* Au5In2 [C2/c]: SevenNet-0 (machine-learned potential) ΔHf -0.15 eV/atom